Calculated properties

PdPtS₂ (space group Pmna, orthorhombic)
functional: DFT (r2SCAN)
elastic modulus c11: 284 GPa
elastic modulus c12: 113 GPa
elastic modulus c13: 113 GPa
elastic modulus c22: 129 GPa
elastic modulus c23: 107 GPa
elastic modulus c33: 127 GPa

La4Y3Mg (space group P4/mmm)
functional: DFT (r2SCAN)
ħω_p (intraband, unscreened): 2.74 eV
minimum Drude plasma frequency over polarization directions: 1.28 eV
lowest volume plasmon energy E_p: 10.42 eV
localised surface plasmon Q factor (−ε_1/ε_2) for 633 nm light: 0.30
solar absorptance at zero transmittance: 39 %
visible light transmission (VLT) through a 10 nm film: 24 %

ZrSn₂ (space group Fddd, orthorhombic)
functional: DFT (r2SCAN)
bulk modulus B_0: 95 GPa

YBiO₂S (space group P2₁/m, monoclinic)
functional: DFT (r2SCAN)
distance to the convex hull: 50 meV/atom
energy of cohesion: 5.26 eV/atom
ρ_calc: 6.54 g/cc
heat of formation with spin-orbit effects included: -2.168 eV/atom

Cs₂NaIF₆ (space group P1̄, triclinic)
functional: hybrid DFT (HSE06)
calculated direct gap E_g^dir: 5.01 eV
calculated energy gap including spin-orbit interaction: 4.84 eV
calculated smallest direct gap including spin–orbit coupling (SOC): 4.94 eV

SrGeSe₂ (space group Pmn2₁, orthorhombic)
functional: r²SCAN+rVV10
EFG tensor eigenvalue V_zz for Sr: 4.35 ×10²¹ V/m²
η_Q(Sr): 0.51
unsigned quadrupole coupling constant (QCC) of Sr: 32.1 MHz
highest Sr NQR frequency: 5.23 MHz
EFG tensor eigenvalue V_zz for Ge: 3.49 ×10²¹ V/m²
η_Q(Ge): 0.56

TiTa (space group P4/nmm)
functional: DFT (r2SCAN)
mean atomic volume: 17.8 Å³/atom

Pd6Ag2Ge (space group P-62m)
functional: DFT (r2SCAN)
formation energy: -0.17 eV/atom